bulk brookite (Pbca) TiO2 / one-shot HSE06 on r2SCAN+rVV10 orbitals and geometries (remark: not checked against measurements; these methods wrongly put other TiO2 phases below rutile) / energy relative to the bulk rutile (P42/mnm) phase: -42.7 meV per cation